Simulation summary

Task: estimate the DFT-PBEsol result for 2D TaOBrI (NbOI₂ prototype), Br top / I bottom (polar input structure, geometry optimized) (remark: the same calculation in r2SCAN+rVV10 missed its lab check; it has no polar well).
Answer: metal off-centering along the M–O chain direction 0.000 Å